First-principles data

Crystal & Case & Theory & Shortest bond from adsorbate N to surface Ru [Å] \\
\hline
imidazole adsorbed on Ru(0001), with a quarter layer of O in hcp hollows (2×2) & molecularly adsorbed at 0.99 per nm² & vdW-DF2 & 2.27 \\